Calculated properties

tetragonal Ru₂NiCuAl₄ in I4mm, no. 107, (100) facet, thickness t = 10.0 Å by r2SCAN+rVV10 => DOS near EF (about ±0.2 eV) 0.509 states/eV per atom
hexagonal AgIn in P6/mmm, no. 191, (101̄0) facet, thickness t = 8.2 Å by r2SCAN+SOC (remark: doubtful) => DOS near EF (about ±0.2 eV) 0.324 states/eV per atom